Within phonons alone in PBEsol, with the spins held in order, at 300 K, LuMnFe₂Be₂ (Cmmm, No. 65) is found to have a phonon-limited electrical resistivity at 300 K of 36.91 μΩ cm and a phonon-limited electron mean free path at 300 K of 3.4 nm.

MnAs₂ (Pnnm, No. 58) was studied in phonons alone in PBEsol, with the spins held in order, at 300 K, where its phonon-limited electrical resistivity at 300 K equals 135.24 μΩ cm and its phonon-limited electron mean free path at 300 K equals 2.8 nm.